Calculated properties

Formula & System & Theory & Remark & Result \\
\hline
low-density amorphous structure of InGaZnO$_4$ at 4.75 grams per cubic centimetre & Zn atom (bonded to 4 O at 1.89 to 2.04 Å), sample 5, generated by quenching, no defect introduced & LAK on r²SCAN geometries & such values missed their lab check; a learned potential made the glass & electric quadrupole interaction constant C_Q(⁶⁷Zn) 21.2 MHz \\
amorphous SiO2 with 4.1 OH per nm² & SiH4 adsorbed, 1.45 nm² cell, gas at 10 Pa & transition-state theory on rev-vdW-DF2//r²SCAN+rVV10 & not checked against measurements; one patch of a glass that a learned potential made; the slab has a lower form & log10 θ$_{mol}$,eq (fractional, non-reactive) at 250 °C -7.6 \\